## Cr(OH)3 in P31m
DFT (PBE) results
net magnetization: 0.43 μ_B/atom